Task: estimate the vdW-DF result for Sc_Ta in Cu3Au-type TaIr3 (sublattice concentration 1/8).
Answer: average DOS within approximately ±0.4 eV of the Fermi level 0.491 states/eV per atom

Q: What does r2SCAN give for V_Ge^{0} in Ti6IrGe2 (P-62m) (27-atom simulation cell)?
A: The average DOS within approximately ±0.4 eV of the Fermi level is 1.092 states/eV per atom.

Task: estimate the HSE06+D3(BJ) result for V_S^{0} (site 7 of 10) in TaMo4S10 (Cm) (30-atom simulation cell).
Answer: average DOS within approximately ±0.4 eV of the Fermi level 0.103 states/eV per atom

Q: What does PBEsol give for Ca3Pt4Si2(0 1 0) (C2/m) (6.4 Å thick layer)?
A: The work function is 3.42 eV.